Simulation summary

| crystal | case | theory | remark | ALD process window, max. temperature (50–400 °C scanned) [°C] |
|---|---|---|---|---|
| Rh thermal ALD on the Rh(211) surface with Rh(acac)3 as the precursor and O3 as the co-reactant | doses: 10 Pa for 2 s then 100 Pa for 10 s, with 5 s purges, acac: acetylacetonate | a mean-field microkinetic model on r2SCAN+rVV10//rev-vdW-DF2 (worse than guessing on published processes) | this model missed its lab check; every site acts as a step edge in the model; the model has no sink for the precursor's carbon, so any that stays limits growth; no sign that the precursor is stable; crowding rests on a rough rule; saturation is unsure, as dense layers rebuild the surface; the slab's lower magnetic state isn't used | 400 |
| thermal ALD of ruthenium on (10-11)-oriented ruthenium by successive exposures to [Ru(η⁴-2,3-dimethylbutadiene)(CO)3], O2 and H2 | doses: 10 Pa for 2 s then 100 Pa for 10 s then 100 Pa for 10 s, with 5 s purges, dmbd: 2,3-dimethylbutadiene | a mean-field microkinetic model on rev-vdW-DF2 (worse than guessing on published processes) | this model missed its lab check; the precursor already loosens a ligand as it lands; the model has no sink for the precursor's carbon, so any that stays limits growth; no sign that the precursor is stable; saturation is unsure, as dense layers rebuild the surface; the precursor may go on decomposing, so the real window may end far lower; the film may be impure | 400 |